Calculated properties

* Si hopping along O-Si⁴⁺-O at a Si(001)/SiO2 interface, model A (around 16: Si-O-Si 140° and 162°): HSE06 formation energy referenced to the atom in crystalline Si 2.78 eV, net energy change on hopping 1.15 eV, diffusion barrier 2.30 eV